Calculated properties

compound & space group & method & theoretical direct band gap [eV] \\
\hline
CsPS$_{3}$ & No. 146 & DFT-HSE06 & 3.81 \\
Ba$_{2}$GeSe$_{4}$ & No. 11 & DFT-PBE & 1.02 \\
Sr$_{2}$BN$_{2}$(N$_{3}$) & No. 10 & DFT-HSE06 & 1.79 \\
Na$_{2}$LuBiS$_{4}$ & No. 119 & DFT-HSE06 & 1.50 \\